Crystal	Space group	Method	E<sub>form</sub> [eV per atom]
(NH<sub>4</sub>)<sub>2</sub>KSiF<sub>7</sub>	P2<sub>1</sub>2<sub>1</sub>2<sub>1</sub>	r²SCAN	-1.87